{"compound": "4H-SiC slab with a bare (11-20) face", "system": "Cl atom (bonded to Hf; Cl-Hf 2.32 Å) of intact adsorbed HfCl4, coverage 0.93 per nm²", "method": "r²SCAN+rVV10", "vertical distance above the highest heavy atom of the adsorbate-free surface [Å]": 2.8}
{"compound": "bare Si0.5Ge0.5(100), with buckled dimers (p(2×2))", "system": "Cl atom (bonded to Si; Cl-Si 2.11 Å; one of 4 alike) of intact adsorbed Si2Cl6, coverage 0.82 per nm²", "method": "r²SCAN+rVV10", "remark": "one random arrangement of the alloy; at best metastable, as a reacted form is lower", "vertical distance above the highest heavy atom of the adsorbate-free surface [Å]": 1.6}